We ran r²SCAN+U on La4MgTi3O12 in P-1 and found that its second-order elastic constant C11 is 284 GPa, its second-order elastic constant C12 is 119 GPa, its second-order elastic constant C13 is 126 GPa, its second-order elastic constant C22 is 210 GPa, its second-order elastic constant C23 is 106 GPa and its second-order elastic constant C33 is 279 GPa.

We ran r²SCAN on Dy3WO6(BO3) in P63 and found that its second-order elastic constant C11 is 231 GPa, its second-order elastic constant C12 is 89.7 GPa, its second-order elastic constant C13 is 86.6 GPa, its second-order elastic constant C33 is 254 GPa and its second-order elastic constant C44 is 60.3 GPa.